[GGA-PBEsol] tantalum tungsten nitride TaWN2 in Pmm2, biaxially strained by -0.75% in the (001) plane: density of states within about 0.4 eV of the Fermi level = 0.383 states/eV per atom
[GGA-PBEsol] monoclinic Ni4B3: density of states within about 0.4 eV of the Fermi level = 0.423 states/eV per atom
[GGA-PBEsol] hafnium tungsten titanium oxide Hf2WTiO8 in Cmm2: density of states within about 0.4 eV of the Fermi level = 0.355 states/eV per atom, spin polarisation near the Fermi level = 58.35 %, largest spin moment on one atom = 1.054 μB
[GGA-PBEsol] Ta2NbCo9 intermetallic in P4/mmm, external pressure of 10 GPa: density of states within about 0.4 eV of the Fermi level = 0.992 states/eV per atom
[PW91] TiWCN in P3, at 5 GPa: density of states within about 0.4 eV of the Fermi level = 0.350 states/eV per atom
[PBE+D3(BJ)] W2Nb2Se7Te in Pm: density of states within about 0.4 eV of the Fermi level = 0.470 states/eV per atom
[GGA-PBE] trimolybdenum heptaantimonide (Mo3Sb7) in Im-3m, external pressure of 4 GPa (remark: doubtful): density of states within about 0.4 eV of the Fermi level = 0.717 states/eV per atom
[WC] modified-fluorite ruthenia: density of states within about 0.4 eV of the Fermi level = 0.558 states/eV per atom
[r²SCAN] Co3NiSi8 in I4/mmm: density of states within about 0.4 eV of the Fermi level = 0.258 states/eV per atom
[r²SCAN] Ti2SiGe3 in C222: density of states within about 0.4 eV of the Fermi level = 0.335 states/eV per atom, energy relative to the C2 order = -2.962 meV/atom
[GGA-PBE] L10 PdAu: density of states within about 0.4 eV of the Fermi level = 0.687 states/eV per atom
[GGA-PBEsol] Ti6SeS5 in P-6m2: density of states within about 0.4 eV of the Fermi level = 0.566 states/eV per atom